Simulation summary

[r2SCAN+rVV10] OH-terminated α-cristobalite SiO2(101) with 4.9 single Si-OH groups per nm², band of the bend of CH bonded to two C and Ru (mixed with the Si-O stretch of OH bonded to Ru and Si; the 5th highest in wavenumber of 5 such; 6 modes per cell) at the reacting site after the step O-H* + RuCp2 → O-Ru(C5H5)* + CpH, slab model with a cell area of 1.6 nm² (remark: the product may have lower forms): participation of the named motion in the band = 72 %